formula  symmetry  functional  remark  maximum on-site magnetic moment [μ_B]  magnetic polarization J [T]  energy by which FM order is favored over the best competing order [meV per magnetic atom]
orthorhombic cesium tetrachlorochromate(II)  Cmce  r2SCAN+U  the magnetic order is undecided  3.48  0.21  0.0
monoclinic Mn₃TlO₆  C2/m  r2SCAN+rVV10  -  3.22  0.00  -90